DFT results

r2SCAN predicts that Na₃Sr (Immm) (remark: metallic, and in good metals electrons carry most of the heat) has a bulk over shear modulus of 1.97, a longitudinal sound speed of 3.15 km/s, a transverse sound speed of 1.73 km/s, a mean sound speed of 1.93 km/s, a Debye temperature of 164 K and a minimum lattice thermal conductivity of 0.30 W/(m K).
r2SCAN gives Ni2Cu2Zn (C2/m) (remark: metallic, and in good metals electrons carry most of the heat) a bulk over shear modulus of 2.81, a longitudinal sound speed of 5.36 km/s, a transverse sound speed of 2.63 km/s, a mean sound speed of 2.96 km/s, a Debye temperature of 393 K and a minimum lattice thermal conductivity of 1.2 W/(m K).
r2SCAN predicts that La2AgAu3Si4 (P-4m2) (remark: metallic, and in good metals electrons carry most of the heat) has a bulk over shear modulus of 2.49, a longitudinal sound speed of 4.32 km/s, a transverse sound speed of 2.21 km/s, a mean sound speed of 2.48 km/s, a Debye temperature of 272 K and a minimum lattice thermal conductivity of 0.66 W/(m K).
r2SCAN predicts that Ca₃InO (P6₃/mmc) (remark: metallic, and in good metals electrons carry most of the heat) has a bulk over shear modulus of 2.04, a longitudinal sound speed of 4.54 km/s, a transverse sound speed of 2.47 km/s, a mean sound speed of 2.76 km/s, a Debye temperature of 285 K and a minimum lattice thermal conductivity of 0.64 W/(m K).